Calculated properties

## Bi4S5Se in C2/m, (010) surface, 8.1 Å film
MS1 results
remark: doubtful: it includes the strain energy of another functional's geometry
surface energy: 0.22 J m-2

## barium nickel oxide (Ba3NiO4) in R-3c, Sn replacing Ni, 1 in every 4 substituted
r²SCAN+rVV10 results
substitutional energy: -0.61 eV

## copper silver gallium selenide (CuAgGa2Se4) in I-4
r2SCAN results
compression modulus: 64 GPa

## Pd3Ge4 in C2/m
PBEsol results
lattice parameter along the a axis: 6.823 Å
lattice parameter b: 3.920 Å
lattice parameter c: 9.257 Å
mass density: 8.438 g/cm3
mean nearest-neighbour distance: 2.538 Å
mean interatomic distance between palladium and its 8 nearest neighbouring atoms: 2.601 Å

## UFe4Sn2 in P42/mnm, (100) surface, 10.6 Å film
LDA results
density of states N(E) averaged over approximately EF ± 0.2 eV: 1.048 states/eV per atom
spin polarization around the Fermi energy: -15.08 %
highest spin magnetic moment among all atomic sites: 2.374 μ_B

## (100) ordered Cd0.6Hg0.4Se0.2Te0.8 surface in Imm2, 9.1 Å slab
r2SCAN results
E_vac − E_VBM: 5.40 eV

## WPd12 in Im-3, (001) surface, 7.3 Å film
BLYP results
work function: 4.62 eV

## Fe12CoNiPt2 in I4/mmm
EAM (force field) results
V/N: 11.5 Å³ per atom

## cesium ytterbium sulfide (CsYbS2) in R-3m, (11-20)-oriented surface, 4.0 Å slab
SCAN+rVV10 results
remark: doubtful: it includes the strain energy of another functional's geometry
surface energy: 0.46 J m-2

## Mg-Pd-Zn compound MgPd5Zn2 in I4/mmm, (100)-oriented surface, 4.1 Å slab
vdW-DF-C09 results
remark: doubtful
work function: 4.39 eV

## lanthanum zirconium nitride (LaZrN2) in R-3m, neutral C interstitial, 28-atom supercell
HSE06 results
density of states N(E) averaged over approximately EF ± 0.4 eV: 0.206 states/eV per atom

## Ru-Co compound Ru2Co5 in R-3m, (0001)-oriented surface, 14.2 Å slab
PBEsol results
theoretical bandgap: 0.00 eV